Simulation summary

Task: estimate the HSE06+D3 result for InGaTe3 (indium gallium telluride) (Cmc2_1, No. 36).
Answer: calculated Eg 1.15 eV

Q: What does r²SCAN+D3(BJ) give for C8H4N2 (P2_1/c, No. 14) (2 GPa)?
A: The calculated Eg is 3.12 eV.

Q: What does DFT-LDA give for C10H22MgN4O16P4 (P-1) (at 2 GPa)?
A: The calculated Eg is 4.32 eV.

Task: estimate the rSCAN result for Zn3SiGe2C3S3 (P31m) (P31m order with 33% unlike pairs).
Answer: calculated Eg 1.79 eV

Task: estimate the HSE06 hybrid DFT result for RhPdAs (rhodium palladium arsenide) (P-62m, No. 189) (ε_[0001] = +2%, uniaxial).
Answer: calculated Eg 0.00 eV

Task: estimate the HSE06 hybrid DFT result for HgSnBi2 (P42/mmc).
Answer: calculated Eg 0.00 eV

Task: estimate the HISS result for InSbSe4 (P1, No. 1).
Answer: calculated Eg 0.00 eV

Q: What does BLYP give for Ti3Fe4Ga intermetallic (P4/mmm, No. 123)?
A: The calculated Eg is 0.00 eV.